Calculated properties

MgLi2As2 (#8) was studied in r2SCAN+rVV10, where its formation energy per atom equals -0.7 eV/atom.
Within r2SCAN, La2TiO5 (Cmc21) is found to have a formation energy per atom of -3.6 eV/atom.